First-principles data

Calculations on Fr₂KIBr₂ (C2/m) with HSEsol (remark: doubtful: it includes the strain energy of another functional's geometry) yield an excess enthalpy over a mechanical mixture of P3̄m1 Fr₂KI₃ and P3̄m1 Fr₂KBr₃ of 6.017 meV per atom.